Calculated properties

gaseous ICl3 (name: iodine trichloride) was studied in G0W0@ωB97X-D3(BJ)//ωB97X-D3(BJ) (remark: not checked against measurements), where its vertical ionization energy from occupied level 9 (counted from the HOMO, degenerate levels as one) equals 22.3 eV, its vertical ionization energy from occupied level 10 (counted from the HOMO, degenerate levels as one) equals 25.0 eV and its vertical ionization energy from occupied level 11 (counted from the HOMO, degenerate levels as one) equals 27.7 eV.